formula  symmetry  theory  formation energy per atom [eV per atom]
Ti4AlGe6Si  Pmm2  r²SCAN  -0.45